yttrium nickel gallium germanide (YNiGa3Ge) [I4mm] was studied in RPA on RPBE's orbitals, for r²SCAN's lowest face, where its surface energy γ (RPA) equals 1.26 J/m2.
Within RPA on RPBE's orbitals, for r²SCAN's lowest face, the Fe-V-Al compound Fe2VAl [Fm-3m] is found to have a surface energy γ (RPA) of 3.08 J/m2.
Within RPA on RPBE's orbitals, for r²SCAN's lowest face, nickel zinc aluminum germanide (Ni4Zn2AlGe) [Pmmm] is found to have a surface energy γ (RPA) of 1.51 J/m2.
LiMgPtAl [F-43m] was studied in RPA on RPBE's orbitals, for r²SCAN's lowest face, where its surface energy γ (RPA) equals 1.12 J/m2.
the V-Mo-Ru compound V2MoRu [Fm-3m] was studied in RPA on RPBE's orbitals, for r²SCAN+rVV10's lowest face, where its surface energy γ (RPA) equals 3.32 J/m2.
Ba3Sn2O7 [I4/mmm] was studied in RPA on RPBE's orbitals, for r²SCAN's lowest face, where its surface energy γ (RPA) equals 0.63 J/m2.
Within RPA on RPBE's orbitals, for r²SCAN's lowest face, lutetium hafnium nitride (LuHfN2) [R-3m] is found to have a surface energy γ (RPA) of 1.65 J/m2.